Calculated properties

Compound; System; Theory; Remark; Lattice thermal conductivity reduction at 300 K [%]; Defect contribution to the thermal resistivity at 300 K [m K/kW]
β-silicon carbide; Sc atom occupying a Si lattice site (Sc_Si), 1×10²⁰ cm⁻³ of defects in the -1 charge state, neglecting phonon-carrier scattering; HSE06 (partly with r2SCAN force constants) + T-matrix and Boltzmann transport; "the same calculation in r2SCAN missed its lab check on dopants that give free carriers; the defect's scattering is probably a little low; may not be converged in the phonon mesh; from a small supercell, whose images affect the defect strongly"; 51; 2.0